* the gas-phase reaction SeH(NMe2) → SeH2 + MeN=CH2: ωB97M(2)//PBE0-D3(BJ) (remark: not checked against measurements) ΔH(298 K) of reaction 23.7 kJ mol⁻¹
* extra Pb atom in amorphous fluorosilicate glass (SiOF) with 7% F, Fermi level in the centre of the gap: DD-PBE0 on r²SCAN geometries (remark: not checked against measurements; the glass is a bond-switching model) charge state with the lowest formation energy 1 e
* pristine TiN(100), reaction MoCl5 → MoCl4* + Cl* at a full inhibitor layer of pyridine (bound by pyridine → C5H4N* + ½ H2; 4.5 per nm²), at a gas pressure of 10 Pa, in a 1.78 nm² simulation cell: transition-state theory on optB88-vdW//r²SCAN+rVV10 (remark: not checked against measurements; each molecule is taken to wait as the bound ion; from a constrained structure, not a true saddle; its electronic state is in doubt; the adsorbed precursor is ionized, so this holds only at about one per cell; the top may be a constrained point on the way into the layer; with estimated vibrations) Arrhenius parameter Ea for the rate constant from the adsorbed state at 400 °C 0.64 eV, log10 of the forward rate constant from the adsorbed state (s⁻¹) at 400 °C 6.5, log10 of the site-normalized forward reaction rate in s⁻¹ at 400 °C, treating the reaction as irreversible 4.1
* HfCp2Cl2 adsorbed on Si(100)-(2×1), with one OH and one H on each dimer, and every OH on the same side of the row, molecularly adsorbed at 0.85 per nm²: rev-vdW-DF2//r²SCAN+rVV10 (remark: not checked against measurements) E_ads (negative for stable adsorption) -0.77 eV